CoNi3Al8 intermetallic (space group Pm-3m, cubic) was studied in r2SCAN (remark: doubtful), where its energy of mixing from CoAl2 and NiAl2 in the Fm-3m structure equals -2.137 meV/atom.